Calculations on a two-dimensional crystal of germanium monosulfide with LDA+SOC yield an electron affinity of 3.68 eV.

With PBE, we obtain for neutral V(Al) (site 3 of 3) in Ga4Al3Sb7 [Cm, #8] (supercell size: 42 atoms) a net spin moment of the cell of 0.997 μB and a largest spin moment on one atom of 0.199 μB.

With PBE, we obtain for As substituting for Se in AgTlSe [Pnma] (1 in 8) (remark: doubtful) a net spin moment of the cell of 0.390 μB and a largest spin moment on one atom of 0.073 μB.

Calculations on the (110) surface of Li3Mg2 [C2/m] (9.1 Å film) with r²SCAN (remark: doubtful) yield a density of states within about 0.2 eV of the Fermi level of 0.501 states/eV per atom.

Calculations on ordered Cs0.75Rb0.25Br0.5I0.5 [I4mm, #107] with revPBE yield a formation energy of -1.64 eV/atom.

Calculations on TiRuGe2O8 [Imm2, #44] with r²SCAN (remark: doubtful: it includes the strain energy of another functional's geometry) yield a formation energy of -2.04 eV/atom.

With revPBE, we obtain for neutral V(Zn) (site 1 of 3) in Mg2CdZn3Te6 [P3m1, #156] (supercell size: 36 atoms) a calculated gap between filled and empty levels of 0.000 eV.

With LDA, we obtain for AlCu(11-20) [P-6m2, #187] (9.7 Å thin film) a density of states within about 0.2 eV of the Fermi level of 0.293 states/eV per atom.

Calculations on a film, in (111) orientation, of rhodium (thickness ≈ 11 Å, Ir substituted for the outermost Rh) with PBEsol yield a work function of 5.64 eV.

With r²SCAN, we obtain for neutral Pt(Mo) in MoPt2 [Immm, #71] (supercell size: 27 atoms) a mean outward shift of the defect site's first shell of neighbours of 0.036 Å and a largest shift of a host atom of 0.071 Å.

Calculations on Mn2NiZn(110) [P4/mmm, #123] (6.2 Å thin film) with PBE yield a magnetic moment of 2.05 μB/atom.

With LDA, we obtain for InAl2P2As(11-20) [P3m1, #156] (8.0 Å thin film) an ionization potential of 5.74 eV.

With LDA, we obtain for Ge(As) in ordered In0.5Al0.5P0.5As0.5 [R3m, #160] (site fraction 1/7) a calculated widest gap near the Fermi level of 1.115 eV and a calculated gap between filled and empty levels of 0.000 eV.

With vdW-DF-C09, we obtain for Al(Sn) in alpha-tin monoxide (-0.75% biaxial strain in the (001) plane, 1/16 doping) a density of states within about 0.4 eV of the Fermi level of 0.088 states/eV per atom.

Calculations on hexagonal CoNiP [P-62m] with LAK (remark: doubtful) yield a density of states within about 0.4 eV of the Fermi level of 0.479 states/eV per atom.

Calculations on SnC3Si8 [Cm, #8] with PBE yield a hole mass (harmonic mean over directions) of 0.329 m_e.

With PBE, we obtain for In3GaP4 [P-43m] a bulk modulus of 63 GPa.

Calculations on ordered GaSe0.75S0.25 [P3m1, #156] with PBEsol+D3(BJ) yield a calculated widest gap near the Fermi level of 0.910 eV and a calculated gap between filled and empty levels of 0.910 eV.

With PBE, we obtain for RhPd2(0001) [P-3m1, #164] (13.5 Å thin film) a surface energy of 1.35 J/m2.

Calculations on CoNiAl2(001) [P2_1, #4] (4.6 Å thin film) with PBEsol yield a mean distance to the nearest neighbour of 2.304 Å, a distance between the film's outermost nuclei of 2.817 Å and a shortest distance between two atoms of 2.285 Å.

Calculations on the (11-20) surface of MgCd2Te3 [P3m1] (7.0 Å film) with HSE06 yield a calculated smallest direct gap of 2.507 eV.

With AM05+SOC, we obtain for ordered Sn0.5Ge0.5 [R3m, #160] a calculated band gap of 0.00 eV.

Calculations on PbSnSTe(100) [Pmmn, #59] (8.7 Å thin film) with PBE yield a calculated band gap of 0.45 eV.

With PBE+D3(BJ), we obtain for Ta2ReMoS8 [Cm] a formation energy of -1.07 eV/atom.